Calculated properties

Calculations on YNi3Si2 [P6/mmm] with PET-OMat-S (machine-learned potential) yield a volume of 13.9 Å^3/atom.
Calculations on the Sc2PdAg(110) surface [Fm-3m] (7.0 Å film) with hybrid DFT (HSE06) yield a theoretical electronic band gap of 0.00 eV.